DFT results

HSE06+rVV10 on r2SCAN+rVV10 geometries run on single Pd adatom on freestanding graphene with one C vacancy, lattice expanded 4% in both in-plane directions (remark: not checked against measurements; the saddle is unconfirmed; leaving the opening costs more) finished: barrier to pass through the sheet from where it lands = 1.82 eV
RPBE on r2SCAN+rVV10 geometries run on one Hf atom on free-standing monolayer 1H-WS2 with one S vacancy in the upper face (remark: not checked against measurements) finished: barrier to pass through the sheet from where it lands (from above) = 6.59 eV, barrier to pass through the sheet from where it lands (from below) = 3.18 eV